{"compound": "TiMoGeSi3", "space_group": "C2", "system": "biaxially strained by -0.75% in the (001) plane", "method": "GGA-PBEsol", "V/N [Å3/atom]": 13.8}
{"compound": "ordered Hf0.75Zr0.25O2", "space_group": "Amm2", "system": "uniaxially strained by -2% along [001]", "method": "MACE-MPA-0 (machine-learned potential)", "V/N [Å3/atom]": 11.2}